DFT results

| compound | symmetry | system | method | remark | result |
|---|---|---|---|---|---|
| Ca3Pd7Ag2 | C2/m | neutral Ag interstitial, 36-atom cell | MGGAC | - | density of states N(E) averaged over approximately E$_F$ ± 0.4 eV 0.391 states/eV per atom |
| K6CuSi2O8 | P-1 | S substituting for O (site 3 of 4), 12.5% S | DFT (PBEsol) | - | total spin moment per cell 1 μ_B; maximum atom-resolved spin moment 0.488 μ_B |
| Sb$_2$VO$_5$ | P$\bar{1}$ | - | PBEsol+SOC | - | maximum atom-resolved spin moment 0.874 μ_B; maximum absolute site-resolved orbital moment m$_{orb}$ 0.009 μ_B |
| K$_2$LaReN$_4$ | I$\bar{4}$ | (100) surface, 9.1 Å thick | r2SCAN+SOC | - | ionization energy 4.41 eV |
| NbMn$_2$S$_6$ | C2/m | ultrathin sheet, layer count 1 | r2SCAN+D3(BJ) | - | net magnetization 0.58 μ_B/atom |
| β-MgMoO4 | C2/m | Sn substituting for Mo (site 2 of 2), 1 in 4 | DFT (PBEsol) | - | total spin moment per cell 2 μ_B; maximum atom-resolved spin moment 0.517 μ_B |
| Hg$_3$SeTe$_2$ | Imm2 | (010) surface, 6.8 Å thick | r2SCAN+D3(BJ)-ATM+SOC | doubtful: it includes the strain energy of another functional's geometry | specific surface energy 0.26 J m⁻² |
| Al5P4Sb | Cm | neutral P vacancy (site 3 of 4), 30-atom cell | DFT (PBEsol) | doubtful: it relaxed to a cell whose proportions differ from the given one's by over 8% | density of states N(E) averaged over approximately E$_F$ ± 0.4 eV 0.173 states/eV per atom |
| MnFe$_4$B$_2$P | Fmmm | $\mathrm{Cl_{P}}$, 1 of 4 replaced | HSE06 hybrid DFT | - | density of states N(E) averaged over approximately E$_F$ ± 0.4 eV 0.297 states/eV per atom; spin polarization near the Fermi level -27.72 %; total spin moment per cell 51.07 μ_B; maximum atom-resolved spin moment 3.111 μ_B |
| tungsten diboride (WB$_2$) | R$\bar{3}$m | (11$\bar{2}$0) surface, 9.0 Å thick | vdW-DF3-opt2 | - | density of states N(E) averaged over approximately E$_F$ ± 0.2 eV 0.393 states/eV per atom |
| HfFeP | Pnma | (100) surface, 6.2 Å film | r2SCAN meta-GGA | - | WF 4.73 eV |
| Zr$_3$Zn$_4$In$_2$ | C2/m | (010) surface, 8.8 Å thick | DFT (PBEsol) | - | density of states N(E) averaged over approximately E$_F$ ± 0.2 eV 0.804 states/eV per atom |